Calculated properties

compound, space group, system, functional, remark, net magnetic moment μ [μB per atom], experimental value
RhIr2Fe(110) surface, Pmm2, 6.5 Å thick film, HSE06, not the ground state, 1.03, -
CoBa2B2O6(010) surface, C2/m, 7.9 Å thick film, HSE06, not the ground state, 0.27, -
Ni3Co(11-20) surface, R-3m, 4.9 Å thick film, r²SCAN, -, 1.08, -
Cu2LaP2, -, "(10-11) film, about 12 Å thick, orientation given in the ordered crystal's axes, with gadolinium in place of the outermost lanthanum", PBEsol, -, 0.70, -
AlRuCrHf(110) surface, F-43m, 6.6 Å thick film, PBEsol, -, 0.74, -
Zn5Pd6Fe(100) surface, C2/m, 19.6 Å thick film, optB88-vdW, -, 0.28, -
Sc3HfCu2, P4mm, -, MGGAC, -, 0.23, -
HoOF, R-3m, -, HSE06, -, 1.33, -
InPdU, P-62m, -, HSE12, -, 0.76, "saturation moment per atom 0.05 μB (Fe2P type, polycrystal, 4.2 K, spontaneous moment)"
Ni4PtCo2(100) surface, Imm2, 6.3 Å thick film, r²SCAN, -, 1.09, -
Al6Ga2Fe(10-10) surface, P-62m, 12.1 Å thick film, WC, -, 0.06, -
Al4Np, Imma, -, SOGGA, not the ground state, 0.81, -